First-principles data

## FrNiH in Cmcm, on the lattice of FrPdH
r²SCAN results
mean distance to the nearest neighbour: 2.150 Å
mean distance from the Ni site to its 2 nearest neighbours: 1.601 Å

## In4AuPd2 in C2/m, [010]–[001] shear strain: +3%
GGA-PBEsol results
mean distance to the nearest neighbour: 2.710 Å
shortest distance from Au to its first shell of neighbours: 2.761 Å
longest distance from Au to its first shell of neighbours: 2.888 Å